Calculated properties

| Crystal | Symmetry | Case | Functional | Remark | Result |
|---|---|---|---|---|---|
| outward diffusion of H at the Mo(111) surface | - | the most weakly bound atom of an adsorbed layer of 15.5 H atoms/nm² (8 per cell), with the others left on the surface, from its most stable site up to 2.15 Å deep to that on the surface | rev-vdW-DF2 | not checked against measurements; a lower route may have been missed | overall barrier (without zero-point energy) 0.16 eV |
| alpha-quartz SiO2 | P3221 | Al on Si's site next to S on O's site, in its lowest form at each charge | r²SCAN | not checked against measurements | transition level above valence band (0/-1) 2.20 eV; pressure coefficient of the transition level's height above the valence band (0/-1) 50 meV/GPa; pressure coefficient of the transition level's depth below the conduction band (0/-1) 43 meV/GPa |
| Au | Fm-3m | Cl–vacancy complex, chlorine with 12 Au in its first coordination shell | r²SCAN | - | vibrational energy ħω of Cl in the fixed host (lowest of three modes) 17 meV; vibrational energy ħω of Cl in the fixed host (middle of three modes) 17 meV; vibrational energy ħω of Cl in the fixed host (highest of three modes) 17 meV |
| free-standing rutile (P42/mnm) SnO$_{2}$(110) slab with 6 cation layers | - | unpassivated slab, 2×1 in-plane supercell, 2 Al in place of Sn and 1 missing O per 43 Å², dopants in the second cation plane | one-shot HSE06 on r²SCAN+rVV10 orbitals and geometries | not checked against measurements | solution energy (taking up corundum and giving off rutile SnO2) 1.163 eV per Al |
| Al$_{7}$BN$_{8}$ | Cm | K$_{i}$ center, ordered alloy, under the most favorable growth conditions for the defect, Δμ_K = 0 eV relative to the elemental phase | r²SCAN with HSE06 band edges | a lower state may be missing; not checked against measurements | formation energy with Fermi level at valence band top (charge +1) 2.92 eV; formation energy with Fermi level in mid gap 5.46 eV |
| product complex (PC) for the silylation SnCl$_{2}$(g) + SiHCl$_{3}$(g) → Sn(SiCl$_{3}$)Cl(g) + HCl(g) | - | singlet state | ωB97M-V//ωB97X-D3(BJ) | not checked against measurements | enthalpy at 298 K relative to the separated reactants 86.5 kJ/mol |
| AlMo$_{3}$ | Pm-3n | Bi$_{Mo}$ center, rich limits from the elemental reference phases or the onset of spontaneous vacancy formation, neglecting secondary compound phases | r²SCAN | not checked against measurements | solution energy (Mo-rich, Bi from bulk Bi) 4.16 eV; solution energy (Al-rich, Bi from bulk Bi) 3.82 eV |
| diamond (C) | - | W$_{C}$ center, spin magnetic moments of 0 and 1 μB in charge states -2 and -3, respectively | HISS | an unsure charge correction; this method missed its lab check | transition level above valence band (-2/-3) 5.57 eV; transition level below conduction band (-2/-3) 0.45 eV |
| gas-phase dissociative electron attachment e⁻ + NbCl5(NMe3) → NbCl4(NMe3)⁻ + Cl | - | - | B2GP-PLYP-D3(BJ)//ωB97X-D3(BJ) | not checked against measurements | thermochemical threshold energy at 0 K 0.73 eV |
| adlayer of Al(CH$_{3}$) on aluminum-terminated ZrAl$_{3}$(110) with the D0₂₃ structure | - | A = 1.47 nm² | optB88-vdW//rev-vdW-DF2 | not checked against measurements; lies above a mixture of thinner and denser layers in rev-vdW-DF2 | mean formation energy per adsorbate (2.7 per nm², against Al(s), CH4(g) and H2(g)) 0.10 eV |
| reaction Ru(cymene)(chd)* + O* → Ru(cymene)* + cyclo[CH(O)CH2CH2CHCHCH]* on Ru(10-15) | - | chd: 1,3-cyclohexadiene, cymene: p-cymene | harmonic transition-state theory on RPBE//rev-vdW-DF2 | an adsorbate's ring lies on the surface, and has nearly left its metal; the barrier may be far too high, as the path may not begin at the reactant's lowest pose; only an estimate, as no saddle converged | log10 of the forward rate constant in s⁻¹ (200 °C, per site at unit coverages) -0.8; log10 of the forward rate constant in s⁻¹ (300 °C, per site at unit coverages) 1.7; log10 of the forward rate constant in s⁻¹ (400 °C, per site at unit coverages) 3.5; log10 of the backward rate constant in s⁻¹ (300 °C, per site at unit coverages) 8.2 |
| RuSi | Pm-3m | Sb migration by the vacancy mechanism, on Si's site, paired with a vacancy of Si, rich limits set by the pure elements or spontaneous vacancies, ignoring other compounds | r²SCAN | this method missed its lab check; diffusion in real samples may be far faster | activation energy of diffusion with equilibrium vacancies (Ru-rich) 2.26 eV; activation energy of diffusion with equilibrium vacancies (Si-rich) 2.53 eV |
| clean (111) surface of copper | - | one impact of a neutral 35 eV Ar atom, impact along the surface normal, target point offset 0.1 Å from the center of the largest top-layer opening, initial lateral distances 1.36 and 1.47 Å to top Cu atoms, substrate temperature 0 K, depths referenced to the highest host atom, positive inward | r²SCAN molecular dynamics | one trajectory, not a mean | distance from the projectile to its nearest atom (at 27.8 fs) 1.58 Å; distance from the projectile to its nearest atom (at 41.2 fs) 1.91 Å; distance from the projectile to its nearest atom (at 113.6 fs) 2.72 Å; distance from the projectile to its nearest atom (at 158.6 fs) 3.16 Å; distance from the projectile to its nearest atom (at 197.5 fs) 3.58 Å; distance from the projectile to its nearest atom (at 235.5 fs) 4.34 Å |
| β-Si$_{3}$N$_{4}$(0001) with surface densities of 6.0 nm⁻² for NH$_{2}$ and 6.0 nm⁻² for NH | - | band of the skeletal bend at CH bonded to two C and Hf (mixed with the bend of CH bonded to two C and Hf; 2 modes per cell) at the reacting site after the step N-H* + Hf(MeCp)2Me(OMe) → N-Hf(MeCp)2(OMe)* + CH4, simulation cell of 1.5 nm² | GGA-PBEsol | not checked against measurements; the product may have lower forms | infrared intensity (per cell, field normal to the surface) 6.3 km/mol |
| AlF3 | - | recoiling F atom, α-AlF3 structure, bonded to 2 Al, 176-atom cell at 0 K, kicked about 3° off the line of one of its bonds, away from that neighbour, 29° from pointing at a bonded neighbour, 57° from the c axis, on a line that passes 0.8 Å from the F atom 5.0 Å ahead, one trajectory after a recoil of 39.1 eV | PBEsol on r²SCAN geometries | not checked against measurements | energy stored in the relaxed damage 5.17 eV |
| AlN | - | Y$_{Al}$–C$_{N}$ pair, charge 0, spin 1/2, about C3v symmetry, nucleus: Al with 4 N at 1.88 to 1.89 Å, 4.19 Å from the atom with the most spin, mean of 6 alike | HSE | the isotropic part lacks core polarization | principal ²⁷Al hyperfine value (smallest in size) 0.04 MHz; principal ²⁷Al hyperfine value (middle in size) 0.42 MHz; principal ²⁷Al hyperfine value (largest in size) 1.71 MHz |